Calculated properties

Q: What does r²SCAN give for MgTiCuIn (#99)?
A: The electrons per atom (filled shells, In 5p) is 2.7 and the band centre from the Fermi level (filled shells, In 5p) is -3.16 eV.

Q: What does r²SCAN give for Y<sub>3</sub>CoSi<sub>3</sub> (#12)?
A: The electrons per atom (filled shells, Y 4d) is 2.2, the band centre from the Fermi level (filled shells, Y 4d) is -2.29 eV, the electrons per atom (filled shells, Co 3d) is 7.9, the band centre from the Fermi level (filled shells, Co 3d) is -1.99 eV, the electrons per atom (filled shells, Si 3p) is 3.0 and the band centre from the Fermi level (filled shells, Si 3p) is -2.93 eV.

Task: estimate the r2SCAN+rVV10 result for Rb<sub>3</sub>TeSe<sub>2</sub> (#189).
Answer: electrons per atom (filled shells, Se 4p) 4.8 and band centre from the valence band top (filled shells, Se 4p) -1.82 eV

Q: What does r²SCAN give for Ba<sub>2</sub>AlSi (#11)?
A: The electrons per atom (filled shells, Ba 5p) is 6.0, the band centre from the Fermi level (filled shells, Ba 5p) is -14.11 eV, the electrons per atom (filled shells, Al 3p) is 2.7, the band centre from the Fermi level (filled shells, Al 3p) is -1.95 eV, the electrons per atom (filled shells, Si 3p) is 3.7 and the band centre from the Fermi level (filled shells, Si 3p) is -1.81 eV.

Task: estimate the r²SCAN result for LiMnRuO6 (C2).
Answer: electrons per atom (filled shells, Mn 3d) 4.8, band centre from the valence band top (filled shells, Mn 3d) -3.55 eV, electrons per atom (filled shells, Ru 4d) 5.3, band centre from the valence band top (filled shells, Ru 4d) -5.21 eV, electrons per atom (filled shells, O 2p) 4.7 and band centre from the valence band top (filled shells, O 2p) -3.20 eV

Q: What does r2SCAN+rVV10 give for C8H14CdO12 (P-1)?
A: The electrons per atom (filled shells, O 2p) is 4.8 and the band centre from the valence band top (filled shells, O 2p) is -3.17 eV.

Task: estimate the r²SCAN result for SrCuZn (#12).
Answer: electrons per atom (filled shells, Cu 3d) 9.9, band centre from the Fermi level (filled shells, Cu 3d) -3.03 eV, electrons per atom (filled shells, Zn 3d) 10 and band centre from the Fermi level (filled shells, Zn 3d) -7.32 eV

Q: What does r2SCAN+U give for ZnCrTi(PO4)3 (R3c)?
A: The electrons per atom (filled shells, Zn 3d) is 10, the band centre from the valence band top (filled shells, Zn 3d) is -5.26 eV, the electrons per atom (filled shells, Cr 3d) is 4.0, the band centre from the valence band top (filled shells, Cr 3d) is -2.30 eV, the electrons per atom (filled shells, Ti 3d) is 1.9 and the band centre from the valence band top (filled shells, Ti 3d) is -4.88 eV.

Q: What does r2SCAN+U give for Ba3ZnPu2O9 (P-3m1)?
A: The electrons per atom (filled shells, Ba 5p) is 5.9, the band centre from the valence band top (filled shells, Ba 5p) is -11.27 eV, the electrons per atom (filled shells, Zn 3d) is 9.9, the band centre from the valence band top (filled shells, Zn 3d) is -4.46 eV, the electrons per atom (filled shells, Pu 6d) is 1.7 and the band centre from the valence band top (filled shells, Pu 6d) is -3.23 eV.

Task: estimate the r2SCAN+rVV10 result for C<sub>6</sub>H<sub>19</sub>N<sub>4</sub>O<sub>7</sub>P (#4).
Answer: electrons per atom (filled shells, C 2p) 2.6, band centre from the valence band top (filled shells, C 2p) -4.69 eV, electrons per atom (filled shells, H 1s) 0.5, band centre from the valence band top (filled shells, H 1s) -5.88 eV, electrons per atom (filled shells, P 3p) 1.1 and band centre from the valence band top (filled shells, P 3p) -5.25 eV

Q: What does r2SCAN+rVV10 give for MgCdZn2Se4 (I-42m)?
A: The electrons per atom (filled shells, Cd 4d) is 10, the band centre from the valence band top (filled shells, Cd 4d) is -7.75 eV, the electrons per atom (filled shells, Zn 3d) is 10, the band centre from the valence band top (filled shells, Zn 3d) is -6.16 eV, the electrons per atom (filled shells, Se 4p) is 5.2 and the band centre from the valence band top (filled shells, Se 4p) is -2.07 eV.

Q: What does r²SCAN give for Ac2BrF5 (Immm)?
A: The electrons per atom (filled shells, Ac 6d) is 0.9, the band centre from the valence band top (filled shells, Ac 6d) is -3.15 eV, the electrons per atom (filled shells, Ac 5f) is 0.4, the band centre from the valence band top (filled shells, Ac 5f) is -2.66 eV, the electrons per atom (filled shells, Br 4p) is 5.4 and the band centre from the valence band top (filled shells, Br 4p) is -0.48 eV.